First-principles data

PBEsol gives Ba4Ru4As3P (space group I4mm) a density of states within about 0.4 eV of the Fermi energy of 0.689 states/eV per atom, a GH of 20.36 GPa, a VRH Young's modulus of 50.50 GPa, a highest Gamma-point phonon wavenumber of the calculated cell of 364.7 cm-1, an energy of mixing ΔE_mix (reference states: BaRuP and BaRuAs, both in space group P4/nmm) of 0.826 meV per atom and a VRH Poisson's ratio of 0.240.
r2SCAN predicts that hexagonal In1 Mg3 (space group P6₃/mmc, hexagonal) has a density of states within about 0.4 eV of the Fermi energy of 0.410 states/eV per atom.
mBEEF predicts that trigonal Mo1 Nb2 S8 Zr1 (space group P3m1, trigonal) (remark: doubtful: a missing or small moment may come from starting with too little spin, or none) has a density of states within about 0.4 eV of the Fermi energy of 0.311 states/eV per atom, a spin polarisation of the electronic states near the Fermi level of -16.36 % and a highest spin moment of any atom of 0.633 μB.
optB88-vdW gives tetragonal Ge1 Pd5 Sn1 (space group P4/mmm, tetragonal) a density of states within about 0.4 eV of the Fermi energy of 0.218 states/eV per atom.